First-principles data

r2SCAN+rVV10 predicts that a shorted capacitor of tetragonal (P4mm) BaTiO3 (001) on SrO-ended SrRuO3(001) and under Au(001) (17 cation planes thick, ending in TiO2, cubic perovskite SrRuO3 and fcc Au strained to fit the film, abrupt single-domain model, polarized away from the top interface, reached by spontaneous reversal from the opposite polarity, planes counted from the interface that the polarization points away from) (remark: not checked against measurements) has a layer-projected DOS at the Fermi energy, cation layer 13 of 0.00053 per eV per cation, a layer-projected DOS at the Fermi energy, cation layer 14 of 3.7e-05 per eV per cation, a layer-projected DOS at the Fermi energy, cation layer 15 of 0.0060 per eV per cation, a layer-projected DOS at the Fermi energy, cation layer 16 of 0.0012 per eV per cation and a layer-projected DOS at the Fermi energy, cation layer 17 of 0.080 per eV per cation.